DFT results

Compound	Symmetry	Functional	Formation energy per atom [eV atom⁻¹]
PbPt2Dy2	P4/mbm	DFT-r2SCAN	-1.18
BeZnSnGeP4	I-4	DFT-r2SCAN	-0.29